DFT results

r²SCAN+rVV10 gives the (1 1 0) AgCu5Ni2 surface in Pmm2 (10.4 Å film) a work function of 4.9 eV.
r2SCAN gives the (1 0 0) Pd7Ti surface in I4/mmm (3.9 Å film) a work function of 4.8 eV.
HSE06 gives the (0 1 0) GeInTe3 surface in P21/m (8.5 Å film) a work function of 5.3 eV.
PBEsol predicts that the (0 1 0) C4MoTi3 surface in C2/m (4.6 Å film) has a work function of 4.1 eV.
PBEsol predicts that the (11-20) surface of Y3AuZn2 in P-3m1 (12.5 Å film) has a work function of 3.6 eV.
rMS-RPBEl predicts that the (1 1 0) PdTiZn2 surface in F-43m (6.5 Å film) has a work function of 4.1 eV.
r2SCAN predicts that the (10-10) surface of TiNbFe4 in P-3m1 (8.1 Å film) (remark: doubtful) has a work function of 4.2 eV.
AM05 predicts that the (1 1 0) InPd2RhSn2Y3 surface in Amm2 (7.1 Å film) has a work function of 3.0 eV.
HSE06 gives the (10-11) CuIn4Pd2 surface in R-3m (10.9 Å film) a work function of 3.9 eV.
vdW-DF2 predicts that a two-dimensional crystal of Se2Te2TiZr in Pm (1 layer) has a work function of 5.3 eV.
PBEsol gives the (0001) Sn2V surface in P6422 (12.1 Å film) (remark: doubtful) a work function of 4.2 eV.
HSE06 predicts that the (0 0 1) Al12Ti surface in Im-3 (11.4 Å film) has a work function of 4.2 eV.
EV93 gives a neutral Se vacancy in a sheet of La2SSeTe4 (32-atom cell) (remark: doubtful) a work function of 4.0 eV.
r²SCAN+SOC gives the (1 0 0) MoNbW4 surface in C2/m (11.7 Å film) a work function of 4.3 eV.
LDA gives a (110) thin film of AgHfMgZr (about 9 Å thick) a work function of 4.0 eV.
PBEsol gives the (10-10) Mn3Ni surface in P63/mmc (4.3 Å film) a work function of 5.0 eV.
r²SCAN+SOC predicts that the (100) surface of BaAuAgGe2 in I-4m2 (4.6 Å film) has a work function of 3.2 eV.
PBEsol gives the (1 1 0) Al5CuIr4 surface in P4/mmm (8.4 Å film) a work function of 5.0 eV.
HSE06 gives the (0001) surface of Ca2Pd6Si in R-3m (20.2 Å film) a work function of 4.4 eV.
HSE06+D3(BJ) predicts that a two-dimensional crystal of SeTe3W2 in Pm (4 layers) (remark: doubtful) has a work function of 4.5 eV.
HISS gives the (1 0 1) PtTe surface in P42/mmc (6.8 Å film) a work function of 5.4 eV.
HSE03+SOC predicts that the (1 0 0) Ge4IrRh surface in I41/amd (8.3 Å film) has a work function of 4.7 eV.
HSE06 predicts that the (1 1 0) Ag5Cu surface in P4/mmm (4.0 Å film) has a work function of 4.4 eV.
MS0 gives the (1 0 0) Co3Mo surface in Pmmn (8.0 Å film) (remark: doubtful) a work function of 4.8 eV.
r2SCAN predicts that the (0 1 0) Co2Hf3Rh surface in Cmmm (13.4 Å film) has a work function of 3.9 eV.
r2SCAN predicts that the (0 1 0) AgGaSr2 surface in Amm2 (6.8 Å film) has a work function of 3.0 eV.
PBEsol predicts that the (1 0 0) Cs3O4Pt surface in I4/mmm (10.1 Å film) has a work function of 4.3 eV.
r²SCAN+rVV10 gives the (110) surface of V2MoCr in P4/mmm (4.2 Å film) a work function of 4.7 eV.
HSE06 gives a (001) thin film of BaBi2Sn (about 9 Å thick (on the ordered crystal's own axes), with As for the outermost Bi) (remark: doubtful: the cells may differ in a second way, such as a distortion that only some of them made, so their differences needn't come from the stated change) a work function of 3.8 eV.
vdW-DF3-opt1 gives the (0 1 0) Ag2Au3CuIn2 surface in Cm (7.5 Å film) a work function of 4.5 eV.
r2SCAN gives a (0001) thin film of Ti2W3 (about 9 Å thick ({111} on the underlying cubic axes), with Ge for the outermost Ti) a work function of 5.1 eV.
mBEEF predicts that the (1 0 1) Ca2Cu4Mg surface in I4/mcm (15.0 Å film) has a work function of 3.4 eV.